Calculated properties

| Formula | Symmetry | Case | Functional | Remark | Result |
|---|---|---|---|---|---|
| alpha-Al2O3 | - | Ir_{Al}, charge -3, spin 1/2, about C1 symmetry, nucleus: Al with 6 O at 1.89 to 2.08 Å, 2.56 Å from the atom with the most spin | PBEsol on HSE06 geometries | this charge is never the stable one; the isotropic part lacks core polarization | isotropic ²⁷Al HFCC 29.3 MHz; ²⁷Al anisotropic hyperfine constant b (A∥ = a + 2b) 3.88 MHz |
| Cd-substituted wurtzite ZnO (8.33% cation-site substitution) | - | (0001) film under +3% biaxial strain, one quasirandom Zn44Cd4O48 supercell, lowest of the unconstrained polarization-reversal paths found, 48 f.u. reversed | PBEsol | not checked against measurements | ferroelectric switching barrier 44.3 meV per formula unit |
| H-covered AlN(000-1) surface | - | reaction Mg(C5H5)2(g) + H* → MgC5H5* + C5H6(g) (exchange with a surface group; the molecule's C atom bonds to the surface group's H atom, and the rest of the molecule stays on the surface) at a surface N atom, three-quarters of the surface atoms H-terminated, A = 1.00 nm² per cell | r2SCAN+rVV10 | - | zero-point energy correction to the adsorption energy before reaction -0.02 eV |
| 3C-SiC | - | Mo_{Si}, neutral charge state, spin magnetic moment 2 μB | PBEsol (partly with r2SCAN force constants) + T-matrix | not checked against measurements; leaves out scattering by the defect's spin or reorientation; from a small supercell, whose images affect the defect strongly | lowest phonon resonance frequency (sharp or broad resonance) in the scattering phase shifts 4.0 THz |
| WO3 in non-crystalline form | - | reaction W-O + HF → W-F + H-O of one molecule with one W-O bond, for one 1.69 Å W–O bond taken as typical, the attacked W having 6 O neighbours and the leaving O having 1 W neighbours | PBE0-D3(BJ) on r2SCAN+rVV10 geometries | a learned potential made the glass; its cells are open ones, with large voids; the attacked bond doesn't fully break | theoretical Eg(Γ) at the transition state 4.33 eV; theoretical zone-center band gap of the reacted supercell 4.33 eV |
| shorted metal-insulator-metal capacitor with TiC(110) electrodes and a wurtzite AlN(0001) dielectric | - | 8 cation planes thick, rock-salt TiC strained to fit the film, single domain, planes counted from the interface that the polarization points away from | r2SCAN+rVV10 | not checked against measurements; an electrode reconstructed; an interface reacted | N(EF) in cation plane 1 0.0060 per eV per cation; N(EF) in cation plane 2 0.00032 per eV per cation; N(EF) in cation plane 3 3.6e-05 per eV per cation; N(EF) in cation plane 4 8.6e-06 per eV per cation; N(EF) in cation plane 5 5.6e-05 per eV per cation; N(EF) in cation plane 6 0.00034 per eV per cation |
| gaseous dmap | - | name: 1-dimethylamino-2-propoxyl radical | binary-encounter-Bethe (BEB) theory on G0W0 levels//ωB97X-D3(BJ) | not checked against measurements | peak position of the electron-impact ionization cross section 77 eV |
| RuAl(110)-supported Sb_4 cluster (bare support) | - | without surface reaction | PBEsol | the same calculation in r2SCAN+rVV10 missed its lab check | E(heaped or upright) − E(flat-lying) 2.51 eV |
| defect complex of an oxygen vacancy and an added chlorine atom near the a-HfO2/a-SiO2 heterointerface | - | depth in a-HfO2 = 5.5 Å, relative to interface 1 | r²SCAN | one site in one model; includes a wider rearrangement of the stack; its depth differs with its charge; not checked against measurements | Eb(Cl) at EF = EC of a-HfO2 (vs. free Cl atom, Eb > 0 means bound) 3.96 eV |
| clean GaN(10-10) | - | reaction AlCl3(g) → AlCl2* + Cl* (dissociative adsorption; AlCl2 goes to the N atom and Cl to the Ga atom) at two top atoms that face each other across a trough (bare Ga and bare N), 1.32 nm² cell | RPBE//r2SCAN+rVV10 | r2SCAN+rVV10 missed its lab check on barriers | forward reaction barrier from the adsorbed state 0.19 eV; ETS relative to separated reactants -1.82 eV; Ea,rev (from an intermediate) 0.14 eV |
| B diffusion along the coherent interface of W(001) with TiN(001) | - | 1:1 coincidence cell, rotation angle 0°, TiN strained by 5.9% and 5.9% | PBEsol | the same calculation in r2SCAN missed its lab check; an idealized interface | energy of substitutional B relative to the lowest-energy B configuration there 1.86 eV; energy of the B interstitial relative to the lowest-energy B configuration there 0.00 eV |
| ordered Hf0.5Zr0.5O2 | Pc | Pt_{Hf}, polar orthorhombic phase, Hf and Zr in alternate (001) planes, charge -4, atom: O with 1 Pt at 2.03 Å, 2 Zr at 2.06 to 2.57 Å, 1 Hf at 2.10 Å and 2 O at 2.52 to 2.53 Å, 2.0 Å from the defect | r2SCAN ΔSCF | such values missed their lab check | O 1s XPS chemical shift vs. the equivalent site in the defect-free crystal -0.41 eV; ΔEB(O 1s) relative to the perfect-crystal O site average -0.63 eV; initial-state O 1s binding-energy shift with respect to the corresponding site in the pristine crystal -0.19 eV; final-state contribution to the O 1s core-level shift relative to the same site in the perfect crystal -0.22 eV |
| second intermediate of the SiH2(GeH3)–GeH3 cluster (modelling SiGe) during hydrolytic cleavage of its Si–Ge bond in water | - | 6 further explicit waters, in pure water, associative path; at this point: with the bond broken and a new group on the center | B3LYP-D4/C-PCM | - | Si-Ge bond distance (bond to the leaving group) 4.303 Å; Si–O bond distance (new bond) 1.678 Å; angle subtended at the central atom by the added group and the leaving group 41 degrees |
| reaction Ni(CH2CHCH2)(Cp)* → Ni(CH2CHCH2)* + (Cp)* on Al/Ni-terminated NiAl(110) precovered with 3.0 (Cp) per nm² | - | surface cell area 1.64 nm² | rev-vdW-DF2 | the barrier may be too high, as the path starts above the reactants' lowest state; DFT didn't follow the whole path | Ni-C bond length in the transition state (breaking bond) 2.07 Å; transition-state imaginary-mode wavenumber with immobile slab atoms, sign dropped 102 1/cm; total net Bader charge of the adsorbed species in the TS geometry -0.09 e; change in forward activation energy on including zero-point energy -0.03 eV |
| uncovered (111) face of aluminum | - | F atom (bonded to C; one of 6 alike) of intact adsorbed hexafluoroacetylacetone (enol), adsorbed at an areal density of 0.91/nm² | RPBE ΔSCF on r2SCAN+rVV10 geometries | its lab check passed, but had no case like this; the hole is probably overscreened in this small cell | F 1s binding energy (referenced to the Fermi level, calibrated to one measured line) 688.24 eV |
| zinc-blende GeSi | F-43m | Ir on Ge's site, ordered model, neutral, 1 unpaired electron, 1e20 defects/cm³ | r2SCAN + T-matrix and Boltzmann transport | this method missed its lab check; leaves out scattering by the defect's spin or reorientation; the real, disordered material conducts heat much less well | lattice thermal conductivity κL at 200 K 40.5 W m-1 K-1; lattice thermal conductivity κL at 400 K 26.3 W m-1 K-1; lattice thermal conductivity κL at 600 K 20.7 W m-1 K-1 |
| Hf2Si2O5N2 in non-crystalline form | - | reaction Hf-O + HCl → Hf-Cl + H-O of one molecule with one Hf-O bond, site-averaged over 3 representative bonds | r2SCAN+rVV10 | this method missed its lab check on reaction energies; a learned potential made the glass; the search is unsure in glasses with a metal; many such bonds gave no path; at some sites the attacked bond doesn't fully break; at some sites it includes a lasting rearrangement of the glass | ΔEr with respect to the isolated gas molecule and the empty glass host (exothermic if < 0) 0.09 eV |
| TaSi2 | P6222 | K migration by the vacancy mechanism, on Si's site, paired with a vacancy of Si | RPBE on r2SCAN geometries | not checked against measurements; activation energies built on it missed their lab check | migration barrier Em (∥ [001]) 2.45 eV; Em (3D), upper bound 2.56 eV; highest transition-state energy among the impurity hops, referenced to the ground-state impurity–vacancy complex 2.25 eV |
| one Li atom on free-standing pristine graphene, at 2% biaxial tension | - | where it lands | r2SCAN+rVV10 | - | Bader partial charge of lithium 0.92 e; shortest Li–C interatomic distance 2.25 Å |
| Ni2Si | Pnma | Ar migration by the interstitial mechanism, at rest Ar takes a site of Si and pushes that atom out, in the fastest direction, along [010] | RPBE + harmonic transition-state theory on rescaled r2SCAN geometries and vibrations | not checked against measurements; the whole cell distorts with the interstitial, so it may depend much on the cell's size; the small cell strains the interstitial, raising its energy; the small cell strains the saddle, raising its energy; one hop wasn't confirmed by a DFT saddle, so a barrier may be higher; a lower path may have been missed; most of the impurity would be trapped at vacancies, so a measured diffusivity would be lower; reaching this path from the most stable site may cost more | log10 of the diffusion coefficient in m²/s at 100 °C -17.3; log10 of the diffusion coefficient in m²/s at 400 °C -12.8; log10 of the diffusion coefficient in m²/s at 800 °C -10.7; diffusion activation energy Q (from the slope of the Arrhenius plot at 400 °C) 0.74 eV; log10 of the diffusion pre-exponential factor D0 (m²/s) at 400 °C -7.2 |
| zinc blende InP | - | v_{P}–Si_{In} complex, Cs-symmetric defect, net charge +1 | RPBE at r2SCAN's lattice | - | Si–P separation averaged over 3 neighbours of the defect's silicon atom (64-site supercell, single-k-point sampling) 2.282 Å |
| O vacancy with 2 N in place of 2 O beside it near the interface of amorphous HfO2 on monolayer WS2 | - | depth in a-HfO2 = 1.1 Å, relative to interface 1 | TASK | one site in one model; a metastable level in HSE06; involves a charge at which two N have bonded as N2 or its anion; a nearby site is lower; a lower state of another sort isn't counted; includes a wider rearrangement of the stack; the same calculation in HSE06 missed its lab check | trap energy above the valence band of 1L WS2, +3/+2 transition 1.26 eV |
| atomic I adsorbed on Ni/Si-terminated NiSi(111) precovered with 1.9 dmap per nm² | - | 1.54 nm² cell, dmap: 1-dimethylamino-2-propoxide | optB88-vdW//rev-vdW-DF2 | the same calculation in rev-vdW-DF2 missed its lab check on clean surfaces; the layer has a lower arrangement that the search missed | adsorption energy (negative values indicate binding) -3.01 eV |
| bulk ScF3 | Pm-3m | etch reaction ScF3(s) + 2 CH3COOH(g) → ScF(CH3COO)2(g) + 2 HF(g) | rev-vdW-DF2//r2SCAN+rVV10 | only r2SCAN+rVV10 has a lab check's verdict | overall reaction energy per atom removed 2.78 eV |